Simulation summary

According to ωB97M-V without VV10//ωB97X-D3(BJ), gaseous Ag(PH3) (name: (phosphine)silver) has a permanent electric dipole moment of 3.88 D.